First-principles data

Compound	Symmetry	System	Theory	Diagonal element of the isotropic on-site force-constant matrix of Ru [eV/Å²]
C	Fd-3m	Ru on C's site, neutral	DFT-r2SCAN	48.5